Simulation summary

Task: estimate the DFT-LDA result for InAlAsSb (space group P3m1) (+1.5% biaxial strain in the (10-10) plane).
Answer: strain energy per atom 4.222 meV atom⁻¹ and half-trace of the in-plane stress tensor (compression negative) 1.617 GPa